Simulation summary

According to rVV10, VMo3S6Se2 (space group P3m1) has a density of states within about 0.4 eV of the Fermi level of 0.173 states/eV per atom, a spin polarisation near the Fermi level of -31.41 % and a largest spin moment on one atom of 0.762 μB.
At the DFT (PBEsol) level, Sr3As2 (space group Immm) shows a bulk modulus of 27 GPa.
According to DFT (PBEsol), Ca4H7F (space group P-43m) has a bulk modulus of 51 GPa.
According to OFR2, BaCoGa4 (space group Pmma) has a density of states within about 0.4 eV of the Fermi level of 0.480 states/eV per atom.
At the optB86b-vdW level, the (110) surface of Tl2ReCl2Br4 (space group C2/m) (11.5 Å film) (remark: not the ground state; doubtful: it includes the strain energy of another functional's geometry) shows a surface energy of 0.17 J/m².
According to DFT (PBEsol), the point defect B_{N} in InZr3N2 (space group P6_3/mmc) (1 out of 12) has a density of states within about 0.4 eV of the Fermi level of 0.446 states/eV per atom.
According to DFT (PBEsol), the (101) surface of Ag2In (space group I41/amd) (8.2 Å film) has a work function of 4.33 eV.
At the DFT (PBEsol) level, the point defect Pd_{Ag} in hcp Ag (space group P6_3/mmc) (1 out of 36) (remark: doubtful) shows a substitution energy of -0.12 eV.
At the BLYP level, RuYKH6 (space group F-43m) shows a calculated widest gap near the Fermi level of 2.319 eV and a calculated gap between filled and empty levels of 2.319 eV.
At the r2SCAN+D3(BJ) level, the point defect O_{N} (next to 3 In and 3 Sc) in ordered Sc0.5In0.5N (space group C2/c) (1 out of 16) shows a substitution energy of -1.87 eV.
At the HSE12s level, Al2AuAgO4 (11-20) (space group P-6m2) (4.3 Å thick layer) shows a calculated band gap of 1.82 eV.
At the DFT (r2SCAN) level, the point defect Ti_{Pd} in Pd2Ta (space group Immm) (1 out of 18) shows a substitution energy of 1.07 eV.
At the revTPSS level, the point defect Ru_{i}^{0} in Sn4AgRu (space group Fmmm) (24-atom supercell) shows a density of states within about 0.4 eV of the Fermi level of 0.357 states/eV per atom.
According to WC, the point defect Bi_{Ta} in CoTa2 (space group I4/mcm) (1 out of 16) (remark: doubtful: it includes the strain energy of another functional's geometry) has a substitution energy of 1.95 eV.
At the optB86b-vdW level, a neutral Cu vacancy in ZrRhCuSi2 (space group I-4m2) (25-atom cell, from the pure elements) (remark: doubtful: it includes the strain energy of another functional's geometry) shows a defect formation energy of 0.68 eV.
According to DFT (PBEsol), MnFe5Ni6 (space group C2/m) has a shortest distance between two atoms of 2.444 Å.
At the hybrid DFT (HSE06) level, Cu3ZnMnZr (space group R3m) (remark: doubtful: it includes the strain energy of another functional's geometry) shows an energy of formation of -0.12 eV per atom.
At the optB88-vdW level, Pt5ScP (space group P4/mmm) shows a density of states within about 0.4 eV of the Fermi level of 0.241 states/eV per atom.
At the DFT (r2SCAN) level, the point defect V_{F}^{0} (4-fold site) in KGeF3 (space group P2_1/m) (30-atom supercell) shows a calculated widest gap near the Fermi level of 2.106 eV and a calculated gap between filled and empty levels of 1.188 eV.
At the DD-r2SCANH level, the point defect P_{Se} in SnAlAgSe4 (space group I-4) (1 out of 20) shows a calculated widest gap near the Fermi level of 1.774 eV, a calculated gap between filled and empty levels of 1.774 eV, a net spin moment of the cell of 1 μB and a largest spin moment on one atom of 0.468 μB. Experimentally, undoped SnAlAgSe4 (tetragonal) has a band gap of 1.85 eV.
According to hybrid DFT (HSE06), L12 Pt3Ti (space group Pm-3m) (remark: doubtful: it includes the strain energy of another functional's geometry) has an energy of formation of -1.01 eV per atom.
At the DFT (PBEsol) level, the point defect Ag_{Cu} in stannite CdCu2SiTe4 (space group I-42m) (1 out of 8) shows a substitution energy of 0.09 eV.
According to DFT (r2SCAN), Co6Nb2Ta5 (10-11) (space group R-3m) (4.2 Å thick layer) has a surface energy of 2.95 J/m².
At the hybrid DFT (HSE06) level, the point defect Ru_{Rh}^{0} (site 1 of 2) in Al4Rh3Ru (space group Pmmm) (32-site supercell, all Δμ = 0 relative to the elemental phases) (remark: doubtful: it includes the strain energy of another functional's geometry) shows a defect formation energy of 0.83 eV.